With rev-vdW-DF2, we obtain for MoO(OH)Br2 adsorbed on the Si-terminated (112) surface of tetragonal MoSi2 (remark: the surface itself rearranges) a minimum adsorbate–surface Mo–Si distance of 2.53 angstrom, a shortest bond from adsorbate Mo to surface Mo of 3.10 angstrom, a minimum adsorbate–surface Br–Si distance of 2.36 angstrom, a minimum adsorbate–surface O–Si distance of 1.71 angstrom, a minimum adsorbate–surface O–Mo distance of 2.13 angstrom and a longest Mo-Br bond length in the adsorbate of 2.81 angstrom.